We ran DFT (r2SCAN) on ScTa5C5 (Cm) and found that its incompressibility is 259 GPa.